With r2SCAN-D4/SMD//B3LYP-D4, we obtain for the aqueous cleavage of the Si-Si bond of SiH2(SiH3)-SiH3 (a cluster model of silicon) by water (2 further explicit waters, in pure water, direct path with no adduct) (remark: this method missed its lab check) a reactant-complex free energy at 25 °C, referenced to the free reactants of 23.3 kJ/mol, a transition-state Gibbs energy measured from the separated reactants, for formation of the Si-O bond, breaking of the Si-Si bond and transfer of H, 25 °C of 142.7 kJ/mol and a Gibbs free energy change from the separated reactants to the product complex at 25 °C of -37.8 kJ/mol.

With ωB97M-V/SMD//B3LYP-D4, we obtain for the aqueous oxidation of the Si-Si bond of SiF-Si at a corner of a ten-atom cage cut from silicon and capped with H, as on a (111) face (a cluster model of silicon) by H2O2 with F⁻ (3 additional explicit water molecules, 1 M preassociated etchant, stepwise oxidation) (remark: this method missed its lab check) a reactant-complex free energy at 25 °C, referenced to the free reactants of 24.2 kJ/mol, a first transition-state Gibbs energy referenced to infinitely separated reactants (silicon–oxygen bond formation and 2 hydrogen transfers, 25 °C) of 72.3 kJ/mol, a G(adduct intermediate) − G(separated reactants) at 25 °C of 34.5 kJ/mol, a Gibbs free energy of TS2 (Si–O formation, Si–Si and O–O cleavage, H transfer) relative to the separated reactants at 25 °C of 67.1 kJ/mol and a Gibbs free energy change from the separated reactants to the product complex at 25 °C of -485.9 kJ/mol.

With ωB97M-V/SMD//B3LYP-D4, we obtain for aqueous-phase acidic hydrolysis of the silicon–nitrogen bond by H$_{3}$O⁺ in silicon nitride modeled as the SiF$_{3}$-N(SiH$_{3}$)$_{2}$ cluster (etchant at 1 mol/L, no additional explicit waters, associative path) (remark: this method missed its lab check; with so few waters the separated reactants lie too high, so the etchant seems too reactive) a reactant-complex free energy at 25 °C, referenced to the free reactants of 31.0 kJ/mol, an activation free energy from the separated reactants to the first transition state (Si–O bond formation) at 25 °C of 51.2 kJ/mol, a G(adduct intermediate) − G(separated reactants) at 25 °C of 17.9 kJ/mol, a Gibbs free energy of TS2 (Si–N bond cleavage with H transfer) relative to the separated reactants at 25 °C of 93.8 kJ/mol and a Gibbs free energy change from the separated reactants to the product complex at 25 °C of -43.2 kJ/mol.

With PBE0-D3(BJ)/SMD//B3LYP-D4, we obtain for water attack on cluster-modeled InAs (In(OH)$_{2}$(H$_{2}$O)-AsH$_{2}$) with In-As bond rupture in aqueous solution (pure-water hydrolysis, 6 explicit water molecules added) (remark: this method missed its lab check; includes the metal's uptake of water; the metal may hold too few waters) a reactant-complex free energy at 25 °C, referenced to the free reactants of -21.5 kJ/mol, a first-TS Gibbs energy measured from the separated reactants, 2 H transfers, 25 °C of 65.8 kJ/mol, a free energy ΔG of the uncleaved intermediate (no group other than water added to the metal) measured from the separate reactants at 25 °C of 21.9 kJ/mol, a Gibbs free energy change ΔG on going from the separated reactants to the second TS (In–As scission) at 25 °C of 38.6 kJ/mol and a Gibbs free energy change from the separated reactants to the product complex at 25 °C of 39.8 kJ/mol.